* K2PuCl6 (C2/m, #12), (110)-oriented surface, d_slab = 11.7 Å: DFT-HSE06 (remark: doubtful: the cells may differ in a second way, such as a distortion that only some of them made, so their differences needn't come from the stated change) VBM depth below vacuum 8.18 eV
* Cd2Zn3SSe4 (C2), (100) surface, 18.2 Å film: DFT-HSE06 VBM depth below vacuum 6.06 eV
* NaCrSe2 (R3m, #160), (11-20)-oriented surface, d_slab = 9.3 Å: DFT-HSE06 VBM depth below vacuum 4.88 eV
* PbVO3Cl (Pnma, #62), (001)-oriented surface, d_slab = 10.7 Å: TM VBM depth below vacuum 7.27 eV
* SiTe (Cmc2_1, #36), freestanding sheet, thickness of 2 layers: r2SCAN+D3(BJ) VBM depth below vacuum 4.65 eV
* RuTlF6 (R-3m, #166), (11-20)-oriented surface, d_slab = 11.5 Å: DFT-HSE06 VBM depth below vacuum 9.20 eV
* CuGaOS (P21/c), (001) surface, 14.7 Å film: DFT-HSE06 VBM depth below vacuum 5.63 eV
* Sr3CoC3N3 (P63/m), (0001) surface, 8.0 Å film: DFT-PBEsol VBM depth below vacuum 2.19 eV